Calculated properties

When La6As2P3Te (space group C2/m) is calculated with r2SCAN+rVV10, the bulk resistivity times mean free path along the axis where the product is largest is 51.7 ×10⁻¹⁶ Ω m².
We ran DFT (r2SCAN) on Cu6AgZn12 (space group R-3) and found that its bulk resistivity times mean free path along the axis where the product is largest is 9.27 ×10⁻¹⁶ Ω m².
We ran DFT (r2SCAN) on Ga3ThCa (space group Cmcm) and found that its bulk resistivity times mean free path along the axis where the product is largest is 81.9 ×10⁻¹⁶ Ω m².
When Mn2CaC2 (space group I4/mmm) is calculated with DFT (r2SCAN), the bulk resistivity times mean free path along the axis where the product is largest is 160 ×10⁻¹⁶ Ω m².
When Sn5As4S (space group I4/mmm) is calculated with DFT (r2SCAN), the bulk resistivity times mean free path along the axis where the product is largest is 14.1 ×10⁻¹⁶ Ω m².
We ran DFT (r2SCAN) on Al6AuY2Ge4 (space group R-3m) and found that its bulk resistivity times mean free path along the axis where the product is largest is 159 ×10⁻¹⁶ Ω m².
When Zn2Pd3Ti (space group P4/mmm) is calculated with DFT (r2SCAN), the bulk resistivity times mean free path along the axis where the product is largest is 14.2 ×10⁻¹⁶ Ω m² and the spin polarization P of the electric current is 2 %.
We ran DFT (r2SCAN) on Pt3Pd12Co (space group P4/mmm) and found that its bulk resistivity times mean free path along the axis where the product is largest is 8.48 ×10⁻¹⁶ Ω m² and its spin polarization P of the electric current is 5 %.
We ran r2SCAN+rVV10 on ZrLa2CaAs4 (space group P2/m) and found that its bulk resistivity times mean free path along the axis where the product is largest is 101 ×10⁻¹⁶ Ω m².
When RuTbSi (space group Pnma) is calculated with DFT (r2SCAN), the bulk resistivity times mean free path along the axis where the product is largest is 30.2 ×10⁻¹⁶ Ω m².
When Ag5Zr3 (space group P4/mmm) is calculated with DFT (r2SCAN), the bulk resistivity times mean free path along the axis where the product is largest is 24.8 ×10⁻¹⁶ Ω m².
We ran DFT (r2SCAN) on MnTiC (space group P-62m) and found that its bulk resistivity times mean free path along the axis where the product is largest is 53.4 ×10⁻¹⁶ Ω m².
When Zr2FeCaN4 (space group Cmcm) is calculated with DFT (r2SCAN), the bulk resistivity times mean free path along the axis where the product is largest is 65.0 ×10⁻¹⁶ Ω m².
When Al10Cr2Mg (space group Cmcm) is calculated with DFT (r2SCAN), the bulk resistivity times mean free path along the axis where the product is largest is 28.3 ×10⁻¹⁶ Ω m² and the spin polarization P of the electric current is -30 %.
When GaZnPtRh (space group Pmmm) is calculated with DFT (r2SCAN), the bulk resistivity times mean free path along the axis where the product is largest is 23.8 ×10⁻¹⁶ Ω m².
We ran DFT (r2SCAN) on Ag3IrY4 (space group R-3m) and found that its bulk resistivity times mean free path along the axis where the product is largest is 14.6 ×10⁻¹⁶ Ω m².
We ran DFT (r2SCAN) on RuZrAs (space group Pnma) and found that its bulk resistivity times mean free path along the axis where the product is largest is 21.4 ×10⁻¹⁶ Ω m².
When Ga8ZnAg2 (space group C2/m) is calculated with DFT (r2SCAN), the bulk resistivity times mean free path along the axis where the product is largest is 17.5 ×10⁻¹⁶ Ω m².
We ran DFT (r2SCAN) on Zn5Pd (space group Pmmn) and found that its bulk resistivity times mean free path along the axis where the product is largest is 10.9 ×10⁻¹⁶ Ω m².
When Zn5Mg (space group P6/mmm) is calculated with DFT (r2SCAN), the bulk resistivity times mean free path along the axis where the product is largest is 10.5 ×10⁻¹⁶ Ω m².
We ran DFT (r2SCAN) on Ti2V4In3C3 (space group C2/c) and found that its bulk resistivity times mean free path along the axis where the product is largest is 31.4 ×10⁻¹⁶ Ω m².
When Ag3ZrHf (space group P4/nmm) is calculated with DFT (r2SCAN), the bulk resistivity times mean free path along the axis where the product is largest is 71.5 ×10⁻¹⁶ Ω m².
We ran DFT (r2SCAN) on Al2MgSr (space group Cmcm) and found that its bulk resistivity times mean free path along the axis where the product is largest is 23.8 ×10⁻¹⁶ Ω m².
When WCrMn2Fe2Al2 (space group P-4m2) is calculated with DFT (r2SCAN), the bulk resistivity times mean free path along the axis where the product is largest is 47.6 ×10⁻¹⁶ Ω m².